Simulation summary

* Ga₂AlPAs₂ (Cm), -2% (001) biaxial strain: PET-OMAD-S (machine-learned potential) E(ε) − E(0) 6.994 meV/atom, mean in-plane stress (negative in compression) -2.596 GPa
* ZnSiPAs (R3m), -3% biaxial strain in the (0001) plane: SevenNet-l3i5 (machine-learned potential) E(ε) − E(0) 12.00 meV/atom, mean in-plane stress (negative in compression) -3.143 GPa
* Sb2As2Se3Te3 (Pm), -1.2% uniaxial strain along [100]: PET-OMAD-S+D3(BJ) (machine-learned potential) E(ε) − E(0) 0.418 meV/atom, uniaxial stress (+ tensile, − compressive) -0.441 GPa
* ThPd2Si2 (I4/mmm), +2.4% biaxial strain in the (001) plane: SevenNet-l3i5 (machine-learned potential) E(ε) − E(0) 9.279 meV/atom, mean in-plane stress (negative in compression) 3.260 GPa
* Sr2RuNbO6 (I4/m), +1.5% biaxial strain in the (001) plane: MACE-MPA-0 (machine-learned potential) E(ε) − E(0) 3.882 meV/atom, mean in-plane stress (negative in compression) 3.129 GPa
* ordered Ge₀.₂₅Si₀.₇₅O₂ (C2), -1.6% (001) biaxial strain: DFT-PBEsol E(ε) − E(0) 1.829 meV/atom, mean in-plane stress (negative in compression) -0.830 GPa
* ordered CdS₀.₅Se₀.₅ (P4̄m2), +3% (001) biaxial strain: Stillinger-Weber (force field) E(ε) − E(0) 14.59 meV/atom, mean in-plane stress (negative in compression) 2.860 GPa
* ordered CuS₀.₅Se₀.₅ (P3m1), (0001)-plane biaxial strain: -2.25%, cell clamped out of plane: SevenNet-0 (machine-learned potential) E(ε) − E(0) 9.718 meV/atom, mean in-plane stress (negative in compression) -3.819 GPa
* Si₃Ge₂Sn (P3m1), (0001)-plane biaxial strain: +1%, cell clamped out of plane: PET-MAD-S 1.6 (machine-learned potential) E(ε) − E(0) 2.378 meV/atom, mean in-plane stress (negative in compression) 1.599 GPa
* A15 Ta₃Au, +1.5% (110) biaxial strain: EAM (force field) E(ε) − E(0) 5.481 meV/atom, mean in-plane stress (negative in compression) 3.075 GPa
* GeBi2Sb2Te7 (P-3m1), -3.6% biaxial strain in the (0001) plane, other dimensions held: rev-vdW-DF2 E(ε) − E(0) 28.61 meV/atom, mean in-plane stress (negative in compression) -4.081 GPa
* hexagonal zinc metatitanate, +2.4% (112̄0) biaxial strain: rigid-ion Morse (force field) E(ε) − E(0) 10.53 meV/atom, mean in-plane stress (negative in compression) 6.311 GPa
* BiPd (Cmc21), +1.6% biaxial strain in the (100) plane, other dimensions held: SevenNet-l3i5 (machine-learned potential) E(ε) − E(0) 6.147 meV/atom, mean in-plane stress (negative in compression) 2.662 GPa
* ordered Ge₀.₆₂₅Si₀.₃₇₅ (Cm), -3% [010] uniaxial strain: AM05 E(ε) − E(0) 9.310 meV/atom, uniaxial stress (+ tensile, − compressive) -4.466 GPa
* wurtzite GaN (P63mc), -2.4% uniaxial strain along [1-100]: PET-OMAD-S (machine-learned potential) E(ε) − E(0) 5.737 meV/atom, uniaxial stress (+ tensile, − compressive) -6.543 GPa
* B1 scandium mononitride, +2% (001) biaxial strain: revTPSS E(ε) − E(0) 11.95 meV/atom, mean in-plane stress (negative in compression) 8.349 GPa
* Ta2WN3 (P-6), -0.75% uniaxial strain along [0001]: PET-OMAD-S (machine-learned potential) E(ε) − E(0) 1.129 meV/atom, uniaxial stress (+ tensile, − compressive) -4.239 GPa
* magnesium ferrite (I4₁/amd), uniaxial [100] strain of -2.4%, laterally clamped: DFT-PBEsol (remark: doubtful) E(ε) − E(0) 5.154 meV/atom
* Ga₅AlAs₆ (P3m1), uniaxial [11̄00] strain of +1.6%, laterally clamped: PET-OMAD-S (machine-learned potential) E(ε) − E(0) 2.199 meV/atom, uniaxial stress (+ tensile, − compressive) 1.900 GPa
* ScCd₄ (I4/m), uniaxial [001] strain of -3%, laterally clamped: MACE-MPA-0 (machine-learned potential) E(ε) − E(0) 4.905 meV/atom, uniaxial stress (+ tensile, − compressive) -2.449 GPa
* ordered W₀.₇₅Mo₀.₂₅O₃ (Pmm2), uniaxial [010] strain of +2.4%, laterally clamped: PET-OMAD-S (machine-learned potential) E(ε) − E(0) 7.834 meV/atom, uniaxial stress (+ tensile, − compressive) 7.449 GPa
* W4S3Se5 (P3m1), -1% biaxial strain in the (0001) plane: GFN1-xTB (tight binding) E(ε) − E(0) 2.490 meV/atom, mean in-plane stress (negative in compression) -2.245 GPa
* ordered Sn₀.₃Ge₀.₄Si₀.₃ (Cm), +0.8% (100) biaxial strain: GFN1-xTB (tight binding) E(ε) − E(0) 1.162 meV/atom, mean in-plane stress (negative in compression) 0.884 GPa
* TiRu2IrO8 (P2/m), +1.6% uniaxial strain along [100]: DFT-PBEsol (remark: doubtful: it includes the strain energy of another functional's geometry) E(ε) − E(0) 2.657 meV/atom
* Ag₂H₂OSe (Pm), under +4.5% shear between [010] and [100]: MACE-MPA-0 (machine-learned potential) E(ε) − E(0) 0.552 meV/atom, shear stress component 0.227 GPa
* orthorhombic Ag2SO4 (Fddd), -1% biaxial strain in the (100) plane: PET-OMAD-S+D3(BJ) (machine-learned potential) E(ε) − E(0) 0.706 meV/atom, mean in-plane stress (negative in compression) -0.928 GPa
* InAl5Sb6 (P31m), +2.4% biaxial strain in the (10-10) plane, other dimensions held: MACE-MPA-0+D3(BJ) (machine-learned potential) E(ε) − E(0) 12.89 meV/atom, mean in-plane stress (negative in compression) 2.722 GPa
* Al₅In₃P₂As₂Sb₄ (Cm), -0.8% (010) biaxial strain: DFT-PBEsol E(ε) − E(0) 1.275 meV/atom, mean in-plane stress (negative in compression) -0.936 GPa
* wurtzite AlSb (P63mc), +0.5% biaxial strain in the (11-20) plane: DFT-PBEsol E(ε) − E(0) 0.462 meV/atom, mean in-plane stress (negative in compression) 0.538 GPa
* tetradymite-type Sb₂SeTe₂, +1.5% (0001) biaxial strain: MACE-MPA-0+D3(BJ) (machine-learned potential) E(ε) − E(0) 2.164 meV/atom, mean in-plane stress (negative in compression) 0.765 GPa
* MgCuZn (Imma), +1% uniaxial strain along [100]: DFT-PBEsol (remark: doubtful) E(ε) − E(0) 0.650 meV/atom
* KRbAl2Ge2O8 (P3), +2% biaxial strain in the (0001) plane: SevenNet-0 (machine-learned potential) E(ε) − E(0) 4.252 meV/atom, mean in-plane stress (negative in compression) 2.043 GPa